Within transition-state theory on optB88-vdW//r2SCAN+rVV10 (no better than guessing on published processes), the initial uptake of SiH2I2 after the inhibitor (dimethylamino)trimethylsilane (100 Pa; a full layer wherever it stays) on Si(100)-(2×1), with one H on each dimer atom versus methylated amorphous SiO2 (a model of SiOCH), with 2.8 Si-CH3 and 1.4 OH per nm² (partial pressure of the precursor: 10 Pa) (remark: r2SCAN+rVV10 missed its lab check on sticking probabilities; first steps on ideal surfaces, not a film's selectivity; one patch of a glass that a learned potential made; the limits are for a further step that takes 1 s or no time; the slab may have a lower form; this approach missed its lab check on selectivity; uptake on H-terminated Si is rough; uptake on SiOCH may be too low) is found to have a lower bound on log10 of the ratio of the uptake rate on H-terminated Si to that on SiOCH at 250 °C of -2.4, a lower bound on log10 of the ratio of the uptake rate on H-terminated Si to that on SiOCH at 400 °C of -1.6, a lower bound on log10 of the ratio of the uptake rate on H-terminated Si to that on SiOCH at 550 °C of -1.1, an upper limit of log10 selectivity (ratio of uptake rates) for H-terminated Si over SiOCH at 250 °C of -0.4, an upper limit of log10 selectivity (ratio of uptake rates) for H-terminated Si over SiOCH at 400 °C of 0.0 and an upper limit of log10 selectivity (ratio of uptake rates) for H-terminated Si over SiOCH at 550 °C of 0.2.